Simulation summary

At the r²SCAN level, NaTl3(SeO3)2 in P-3m1, #164 shows a nearest neighbours (Se–O) of 1.70 Å, a nearest neighbours (Na–O) of 2.43 Å and a nearest neighbours (Tl–O) of 2.89 Å.

At the r²SCAN level, PbTh(AsO4)2 in C2/m, #12 shows a nearest neighbours (As–O) of 1.65 Å, a nearest neighbours (Th–O) of 2.27 Å and a nearest neighbours (Pb–O) of 2.52 Å.

At the r²SCAN+rVV10 level, Tl2U3Se6 in C2/m, #12 shows a nearest neighbours (U–Se) of 2.90 Å and a nearest neighbours (Tl–Se) of 3.29 Å.

According to r²SCAN+rVV10, BaMnZnP in P4/nmm, #129 has a nearest neighbours (Mn–P) of 2.43 Å, a nearest neighbours (Zn–Zn) of 2.81 Å and a nearest neighbours (Ba–P) of 3.29 Å.

According to r²SCAN, Ni4PtZn in Cmmm has a nearest neighbours (Ni–Ni) of 2.44 Å and a nearest neighbours (Pt–Zn) of 2.55 Å.

According to r²SCAN, ordered PdGa0.25Al0.75 in R-3m, #166 has a nearest neighbours (Pd–Al) of 2.62 Å and a nearest neighbours (Pd–Ga) of 2.65 Å.

At the r²SCAN+U+rVV10 level, TlCuScBr6 in C2, #5 shows a nearest neighbours (Cu–Br) of 2.44 Å, a nearest neighbours (Sc–Br) of 2.57 Å and a nearest neighbours (Tl–Br) of 3.20 Å.

According to r²SCAN+U, Cr4OF11 in P-1, #2 has a nearest neighbours (Cr–O) of 1.78 Å and a nearest neighbours (Cr–F) of 1.90 Å.

According to r²SCAN, YHfP2 in R-3m, #166 has a nearest neighbours (Hf–P) of 2.65 Å and a nearest neighbours (Y–P) of 2.79 Å.

At the r²SCAN level, La6In5Bi in Immm, #71 shows a nearest neighbours (La–In) of 3.36 Å and a nearest neighbours (La–Bi) of 3.43 Å.

At the r²SCAN level, Ce6Mg23P in Fm-3m, #225 shows a nearest neighbours (Ce–P) of 2.91 Å and a nearest neighbours (Mg–Mg) of 2.97 Å.

At the r²SCAN+U level, VP3O9 in Cc, #9 shows a nearest neighbours (P–O) of 1.48 Å and a nearest neighbours (V–O) of 1.99 Å.

According to r²SCAN+rVV10, K4BiNp3S8 in R-3m, #166 has a nearest neighbours (Np–S) of 2.83 Å, a nearest neighbours (Bi–S) of 2.85 Å and a nearest neighbours (K–S) of 3.17 Å.

At the r²SCAN+rVV10 level, KLaMgBr6 in P-31c, #163 shows a nearest neighbours (Mg–Br) of 2.69 Å, a nearest neighbours (La–Br) of 2.94 Å and a nearest neighbours (K–Br) of 3.23 Å.

According to r²SCAN, ZrNiSi in Pnma, #62 has a nearest neighbours (Ni–Si) of 2.34 Å and a nearest neighbours (Zr–Si) of 2.72 Å.

According to r²SCAN, Hf6MnBi2 in P-62m, #189 has a nearest neighbours (Hf–Mn) of 2.63 Å and a nearest neighbours (Hf–Bi) of 3.04 Å.

At the r²SCAN level, KCu4Sb2 in R-3m, #166 shows a nearest neighbours (Cu–Cu) of 2.53 Å, a nearest neighbours (Cu–Sb) of 2.58 Å and a nearest neighbours (K–Sb) of 3.54 Å.

At the r²SCAN level, LaYAg2As4 in P4mm shows a nearest neighbours (Ag–As) of 2.75 Å, a nearest neighbours (As–As) of 2.84 Å, a nearest neighbours (Y–As) of 2.99 Å and a nearest neighbours (La–As) of 3.05 Å.

At the r²SCAN+rVV10 level, hexagonal Bi2Ge2Te5 shows a nearest neighbours (Ge–Te) of 2.98 Å and a nearest neighbours (Bi–Te) of 3.04 Å.

According to r²SCAN, Ag8SiS6 in Pna21 has a nearest neighbours (Si–S) of 2.13 Å and a nearest neighbours (Ag–S) of 2.44 Å.

At the r²SCAN level, Pd2AgAl in P4/mmm, #123 shows a nearest neighbours (Pd–Al) of 2.57 Å and a nearest neighbours (Pd–Ag) of 2.87 Å.

At the r²SCAN+rVV10 level, C10H10F6N2PPd in P-1, #2 shows a nearest neighbours (N–H) of 1.01 Å, a nearest neighbours (H–C) of 1.08 Å, a nearest neighbours (N–C) of 1.15 Å, a nearest neighbours (C–C) of 1.38 Å, a nearest neighbours (P–F) of 1.61 Å and a nearest neighbours (N–Pd) of 2.08 Å.

According to r²SCAN+rVV10, Y4PtPTe2 in P2/m, #10 has a nearest neighbours (Y–Pt) of 2.80 Å, a nearest neighbours (Y–P) of 2.82 Å and a nearest neighbours (Y–Te) of 3.12 Å.

According to r²SCAN+rVV10, Sr3CaPa2P6 in C2/m, #12 has a nearest neighbours (Pa–P) of 2.77 Å, a nearest neighbours (Ca–P) of 2.95 Å and a nearest neighbours (Sr–P) of 3.00 Å.